First-principles data

crystal; system; method; remark; result
SiH₂OC(CH₃)(CHC(CH₃)(O)) adsorbed at the Co/Si-terminated (100) face of CoSi; -; r²SCAN+rVV10//rev-vdW-DF2; "the same calculation in rev-vdW-DF2 missed its lab check; the slab's lower magnetic state isn't used"; energy of formation from CH₄(g), H₂O(g), SiH₄(g) and H₂(g) 2.32 eV
CH₃NC(CH₃)(O)NCH₃ adsorbed on the Ru(101̄1) surface; -; RPBE//rev-vdW-DF2; the same calculation in rev-vdW-DF2 missed its lab check; energy of formation from CH₄(g), NH₃(g), H₂O(g) and H₂(g) 5.44 eV
interstitial H near the interface of HfO2/SiO2 on Si(001); 1.6 Å into the amorphous SiO2 from interface 1, the upper (001) face of Si against SiO2, bonded to 1 Si at charge +1, bonded to 1 Si at charge -1, Fermi level at the VBM of Si, against H2 molecules; HSE06; "one site in one model; not checked against measurements"; ΔE_f, charge state -1 1.30 eV
MoI2 adsorbed on Si-terminated hexagonal MoSi2(10-11); -; optB88-vdW//rev-vdW-DF2; the same calculation in rev-vdW-DF2 missed its lab check; formation energy, ΔE_form, using solid Mo, HI gas and H₂ gas as references -2.54 eV
CHCHCH* on Al/Ni-terminated NiAl(110); -; rev-vdW-DF2; this method missed its lab check; E_f (vs. CH₄(g), H₂(g)) 3.73 eV
C₂H₅ adsorbed on the Mo(111) surface; -; rev-vdW-DF2; this method missed its lab check; E_f (vs. CH₄(g), H₂(g)) 0.62 eV
nitrogen-on-oxygen substitutional defect in amorphous indium-gallium-zinc oxide (In:Ga:Zn molar ratio of 2:1:1); at an O site with original In–O bond lengths of 2.02, 2.06 and 2.12 Å, E_F at the CBM, referenced to ½N₂ and ½O₂; HSE06 (relaxed in HSE06); "a learned potential made the glass; not checked against measurements, and a related check on crystals missed; one site in one model"; "ΔE_f (charge +1) 5.18 eV; ΔE_f (charge 0) 4.82 eV; ΔE_f (charge -1) 4.15 eV"
CH on Ir(111) with 15.5 preadsorbed Zn atoms per nm²; cell cross-section 1.03 nm^2; r²SCAN+rVV10//rev-vdW-DF2; the same calculation in rev-vdW-DF2 missed its lab check on clean surfaces; "E_f (vs. CH₄(g), H₂(g)) 2.87 eV; adsorption energy difference from the bare surface (positive if weaker) 2.46 eV"
O-vacancy defect near the interface of an amorphous Al₂O₃ film on amorphous SiO₂; 2.1 Å from interface 2 on the amorphous Al₂O₃ side, bonded to 3 Al atoms, E_F at the valence-band top of amorphous Al₂O₃, relative to molecular O₂; HSE06; "one site in one model; includes a wider rearrangement of the stack; not checked against measurements"; ΔE_f, charge state +1 3.04 eV
CH₃C(CH)OH* on Al/Co-terminated CoAl(110); -; optB88-vdW//rev-vdW-DF2; the same calculation in rev-vdW-DF2 missed its lab check; formation energy w.r.t. CH₄(g) + H₂O(g) + H₂(g) 2.22 eV
F_i in low-density a-InGaZnO₄ (ρ = 5.53 g/cm³); site where it relaxes to a fluoride ion in the -1 charge state, F coordinated to Ga (2.00 Å) and In (2.20 Å), Fermi level at the CBM, relative to ½F₂; DD-PBE0; "a learned potential made the glass; not checked against measurements; one site in one model"; ΔE_f (charge -1) -3.61 eV
nitrogen-on-oxygen substitutional defect in amorphous indium-gallium-zinc oxide (In:Ga:Zn molar ratio of 1:2:1); on a threefold O site with Ga (1.85, 1.86 Å) and In (2.22 Å) neighbors in the defect-free host, Fermi energy at the conduction band edge, with respect to ½N₂ and ½O₂; HISS; "a learned potential made the glass; not checked against measurements, and a related check on crystals missed; a single hole may be bound too weakly; one site in one model"; ΔE_f (charge 0) 4.71 eV
V_O near the Si₄O₅N₂/Si(001) interface; d = 0.4 Å into a-Si₄O₅N₂ from interface 2, 2 Si nearest neighbors, E_F − E_V(Si) = 0, O₂-molecule chemical potential; HSE06; "one site in one model; not checked against measurements"; ΔE_f, charge state 0 4.88 eV
substitutional N on the O site in amorphous In-Ga-O (In:Ga = 2:1); O site, original bond lengths 1.90 Å (Ga) and 2.14, 2.20, 2.43 Å (In), Fermi energy at the CBM, relative to ½N₂ and ½O₂; HSE06; "a learned potential made the glass; not checked against measurements, and a related check on crystals missed; one site in one model"; "ΔE_f (charge +1) 5.39 eV; ΔE_f (charge -1) 4.23 eV"
O-vacancy defect near the interface of an amorphous Hf₀.₅Zr₀.₅O₂ film on amorphous SiO₂; 0.3 Å deep in a-Hf₀.₅Zr₀.₅O₂ from interface 1, bonded to 1 Si and 1 Zr, for E_F at the valence band edge of a-Hf₀.₅Zr₀.₅O₂ and O₂ molecules as the reservoir; HSE06; "one site in one model; a lower structure may be missing; not checked against measurements"; ΔE_f, charge state +2 -1.13 eV
homoepitaxial Al adatom on fcc Al(331); larger 135-site slab cell, bulk-terminated surface; r2SCAN; not checked against measurements; formation energy relative to the bulk 0.19 eV
near-interface O vacancy in Al₂O₃/4H-SiC(0001); 1.8 Å into the amorphous Al2O3 from interface 2, the C face, (000-1), of 4H-SiC against Al2O3, at a site bonded to 3 Al, Fermi level at the VBM of 4H-SiC, against O2 molecules; HISS; "one site in one model; not converged with the cell's size; not checked against measurements"; ΔE_f, charge state -2 12.69 eV
interstitial H near the interface of SiO2 on Si0.75Ge0.25(110) strained to Si; 0.1 Å into the Si0.75Ge0.25 from interface 2, bonded to 2 Si at charge +1, bonded to 1 Si at charge -1, Fermi level at the VBM of Si0.75Ge0.25, against H2 molecules; HISS; "one site in one model; its depth differs with its charge; not checked against measurements"; ΔE_f, charge state +1 0.64 eV
fluorine-on-oxygen substitutional defect in amorphous indium-gallium-zinc oxide (In:Ga:Zn molar ratio of 1:1:2); substituting for O that had bonds to Ga (1.90 Å), Zn (2.08 and 2.25 Å) and In (2.09 Å), n-type limit (E_F at CBM), ½F₂ and ½O₂ reservoirs; HSE06 (relaxed in HSE06); "a learned potential made the glass; not checked against measurements; one site in one model; the ion has left its site, so it's more like an interstitial near a neutral vacancy; includes a lasting rearrangement of the glass"; ΔE_f (charge -1) -0.07 eV
CH3CHCH2N(CH3)CH3 adsorbed on Ni/Si-terminated NiSi(111); -; r²SCAN+rVV10//rev-vdW-DF2; the same calculation in rev-vdW-DF2 missed its lab check; formation energy w.r.t. CH₄(g) + NH₃(g) + H₂(g) 2.80 eV
Ni(CH2CHCH2)Cp adsorbed on Si-terminated NiSi2(111) precovered with 5.2 I per nm²; cell cross-section 1.15 nm^2; optB88-vdW//rev-vdW-DF2; the same calculation in rev-vdW-DF2 missed its lab check on clean surfaces; formation energy (against Ni(CH2CHCH2)Cp(g)) -1.19 eV
IrF2 adsorbed on Al/Ir-terminated IrAl(110); -; optB88-vdW//rev-vdW-DF2; the same calculation in rev-vdW-DF2 missed its lab check; formation energy, ΔE_form, using solid Ir, HF gas and H₂ gas as references 0.39 eV
interstitial O near the interface of amorphous Al2O3 on amorphous InGa3Zn2O8; 0.9 Å into the amorphous InGa3Zn2O8 from interface 2, bonded to 1 Al + 1 In + 1 O at charge +2, bonded to 1 Ga + 1 In + 1 Zn at charge -2, Fermi level at the VBM of amorphous InGa3Zn2O8, against O2 molecules; HSE06; "one site in one model; not converged with the cell's size; not checked against measurements"; ΔE_f, charge state +2 -0.49 eV
CH₂CCHC* on Si-terminated PtSi(011) (setting with b < a < c); -; r²SCAN+rVV10//rev-vdW-DF2; the same calculation in rev-vdW-DF2 missed its lab check; E_f (vs. CH₄(g), H₂(g)) 6.08 eV
an O vacancy near the interface of amorphous Al2O3 on amorphous In3GaZn2O8; 1.2 Å into the amorphous Al2O3 from interface 1, at a site bonded to 3 Al, Fermi level at the VBM of amorphous In3GaZn2O8, against O2 molecules; HSE06; "one site in one model; not checked against measurements"; "ΔE_f, charge state +1 3.70 eV; ΔE_f, charge state 0 6.57 eV"
Ti(NH2)Br4 adsorbed on N/Ti-terminated TiN(100); -; r²SCAN+rVV10//rev-vdW-DF2; the same calculation in rev-vdW-DF2 missed its lab check; formation energy taking Ti(s), HBr(g), NH₃(g) and H₂(g) as the reference states -9.93 eV
SiHOC(CH₃)(CHC(CH₃)(O))(ads) on IrSi(011) with Si surface termination (axis convention b < a < c); -; r²SCAN+rVV10//rev-vdW-DF2; the same calculation in rev-vdW-DF2 missed its lab check; energy of formation from CH₄(g), H₂O(g), SiH₄(g) and H₂(g) 1.94 eV
BO adsorbate on the aluminum-terminated (001) face of θ-CuAl₂; -; optB88-vdW//rev-vdW-DF2; the same calculation in rev-vdW-DF2 missed its lab check; formation energy w.r.t. BH₃(g) + H₂O(g) + H₂(g) -1.88 eV
substitutional F on the O site in amorphous Ga-Zn-O (Ga:Zn = 1:1); on a threefold O site with Ga (1.83, 1.84 Å) and Zn (1.98 Å) neighbors in the defect-free host, Fermi energy at the conduction band edge, with respect to ½F₂ and ½O₂; HSE06; "a learned potential made the glass; not checked against measurements; one site in one model"; "ΔE_f (charge +1) 0.59 eV; ΔE_f (charge -1) 0.79 eV"
atomic H adsorbed on Al/Sc-terminated Al3Sc(111) precovered with 13.8 Al per nm²; 1.16 nm² cell; rev-vdW-DF2; this method missed its lab check on clean surfaces; "formation energy referenced to gas-phase H₂ 0.06 eV; adsorption energy difference from the bare surface (positive if weaker) 0.49 eV"
interstitial Cl in amorphous In-Ga-Zn oxide (In:Ga:Zn = 1:1:4); at a site where it rests at charge -1 as a chloride ion, with Cl bonded to Zn at 2.42 Å, In at 2.60 Å, Zn at 2.71 Å, Fermi level at the conduction band minimum, against ½Cl2; HSE06 (relaxed in HSE06); "a learned potential made the glass; not checked against measurements; one site in one model"; ΔE_f (charge -1) -1.38 eV
CH₃N(CH₃)CH₂CH(ads) on CoSi₂(111) with Si termination; -; optB88-vdW//rev-vdW-DF2; the same calculation in rev-vdW-DF2 missed its lab check; formation energy w.r.t. CH₄(g) + NH₃(g) + H₂(g) 2.58 eV